Task: estimate the transition-state theory on r²SCAN+rVV10 result for tetrakis(dimethylamido)hafnium adsorbed on a full inhibitor layer of 1,2,4-triazole (bound by triazole + OH* → C2H2N3* + H2O; 3.4 per nm²), less one molecule per cell, on a-SiO2 slab with 4.1 surface OH per nm² (supercell area 1.45 nm², p_gas = 10 Pa) (remark: not checked against measurements; one patch of a glass that a learned potential made; the slab has a lower form; with estimated vibrations).
Answer: log10 of the equilibrium fractional coverage by the intact molecule, ignoring reactions (250 °C) -7.7

Q: What does transition-state theory on rev-vdW-DF2//r²SCAN+rVV10 give for tetrakis(dimethylamido)hafnium adsorbed on a full inhibitor layer of butyltrihydroxysilane (bound by Si(nBu)(OH)3 + NH2* → SiC4H11O3* + NH3; 3.4 per nm²) on amorphous Si3N4 with surface densities of 4.3 NH2 and 4.3 NH per nm² (supercell area 1.16 nm², p_gas = 10 Pa) (remark: not checked against measurements; one patch of a glass that a learned potential made; the slab has a lower form; with estimated vibrations)?
A: The log10 of the equilibrium fractional coverage by the intact molecule, ignoring reactions (250 °C) is -9.7.

Q: What does transition-state theory on optB88-vdW//r²SCAN+rVV10 give for 1,3-dimethylimidazol-2-ylidene adsorbed on bare tungsten(110) (supercell area 1.13 nm², p_gas = 10 Pa) (remark: not checked against measurements)?
A: The log10 of the equilibrium fractional coverage by the intact molecule, ignoring reactions (250 °C) is 0.0.

Q: What does transition-state theory on rev-vdW-DF2//r²SCAN+rVV10 give for bis(ethylcyclopentadienyl)ruthenium adsorbed on a full inhibitor layer of hexanethiol (bound by HexSH → C6H13S* + ½ H2; 5.7 per nm²), less one molecule per cell, on bare ruthenium(0001) (supercell area 1.57 nm², p_gas = 10 Pa) (remark: not checked against measurements; with estimated vibrations)?
A: The log10 of the equilibrium fractional coverage by the intact molecule, ignoring reactions (250 °C) is -10.4.